{"compound": "PbGe3", "space_group": "Cmcm, orthorhombic", "method": "r²SCAN", "lowest optical phonon at the zone centre (negative if imaginary) [cm⁻¹]": 32.92}
{"compound": "HfSnGe2O8", "space_group": "I-4m2, tetragonal", "method": "MACE-MPA-0 (machine-learned potential)", "lowest optical phonon at the zone centre (negative if imaginary) [cm⁻¹]": 107.9}